amorphous Ti$_{36}$Si$_{24}$O$_{40}$ (a-Ti$_{36}$Si$_{24}$O$_{40}$), generated by melt quenching; LDA on PBEsol geometries (remark: its elements have begun to separate, so it may depend on the cell's size; a learned potential made the glass); D(E$_F$): 0.47 states/(eV atom)
interstitial Ir in amorphous TiSi$_2$O$_6$, q = +1 e, averaged over the simulation cells; r2SCAN (remark: a learned potential made the glass); Bader charge on the iridium (Ir) atom before migration: 0.68 e; total spin magnetic moment at the initial NEB endpoint: 0.0 μB; nearest-neighbor distance of Ir in the initial state of migration: 1.99 Å; lattice strain energy of the amorphous network before the migration jump: 2.08 eV
indium zinc oxide (amorphous, 1 In per 3 Zn), Zn atom (with a share of the trapped electrons; neighbours O at 1.93, 1.95 and 2.08 Å; nearest metal Zn at 2.44 Å; 1.69 Å from the defect) at an O vacancy with one H 3.7 Å away (charge -1; as H on metal; the missing O was bonded to 4 Zn; the metals nearest to the vacant site are Zn at 1.3 Å, Zn at 1.7 Å, Zn at 1.7 Å, Zn at 2.8 Å and In at 3.3 Å); HSE06 ΔSCF on r2SCAN geometries (remark: not checked against measurements; a learned potential made the glass; it may ionize in a larger cell; metals trap two of the electrons, and in HSE06 such forms are almost never as stable as charge +1; includes a lasting rearrangement of the glass; without the cell's charged background, about 0.2 eV higher per unit of positive charge); E$_B$(Zn 2p) − ⟨E$_B$(Zn 2p, defect-free film)⟩: -0.33 eV
gaseous Al(OH)(Me-amd)2⁺, doublet, cation of: bis(N,N'-dimethylacetamidinato)(hydroxo)aluminium; ωB97X-D3(BJ); Al–O distance: 1.708 Å; shortest central atom–ligand distance d(Al–N): 1.886 Å; largest Al–N separation between centre and ligand: 2.118 Å; narrowest N–Al–N angle: 62 degrees; maximum N-Al-N angle: 154 degrees; smallest N–Al–O bond angle: 90 degrees